DFT results

a-HfO<sub>2</sub> (6.7 OH/nm²), reaction [C8H17S]* + Hf(NMe2)4 → NMe2* + [C8H17S]Hf(NMe2)3 (Hf(NMe2)4 = tetrakis(dimethylamido)hafnium) at a full inhibitor layer of 1-octanethiol (bound by OctSH + OH* → C8H17S* + H2O; 4.2 per nm²), less one molecule per cell,, surface cell area 1.19 nm² | rev-vdW-DF2//r2SCAN+rVV10 (remark: not checked against measurements; from a constrained structure, not a true saddle; one patch of a glass that a learned potential made; the products lie above the transition state) | transition-state energy (relative to the separated reactants): 0.17 eV
bare TiN(100) slab, MoCl5 adsorbed on a full inhibitor layer of p-toluidine (bound by toluidine → C7H8N* + ½ H2; 5.6 per nm²), surface cell area 1.78 nm² | transition-state theory on optB88-vdW//r2SCAN+rVV10 (remark: not checked against measurements; the adsorbed precursor is ionized, so this holds only at about one per cell; with estimated vibrations) | Arrhenius activation energy of molecular desorption (400 °C): 1.13 eV | log10 of the rate constant of molecular desorption in s⁻¹ (250 °C): 6.0 | log10 of the rate constant of molecular desorption in s⁻¹ (400 °C): 8.4 | log10 of the rate constant of molecular desorption in s⁻¹ (550 °C): 9.9
a-SiO<sub>2</sub> (4.1 OH/nm²), reaction [C2H3O2]* + CoCp(CO)2 → [C2H3O2]Co(C5H5)(CO)* + CO (CoCp(CO)2 = dicarbonyl(cyclopentadienyl)cobalt) at a full inhibitor layer of acetic acid (bound by AcOH + OH* → C2H3O2* + H2O; 3.4 per nm²), less one molecule per cell,, surface cell area 1.45 nm² | r2SCAN+rVV10 (remark: not checked against measurements; an unconfirmed saddle; one patch of a glass that a learned potential made; the slab has a lower form) | transition-state energy (relative to the separated reactants): 1.24 eV | activation barrier (from the adsorbed state): 1.93 eV